{"compound": "FrKMnF5", "space_group": "#47", "method": "HSE06 hybrid DFT", "distance from Fr to its farthest first-shell neighbor [Å]": 3.352}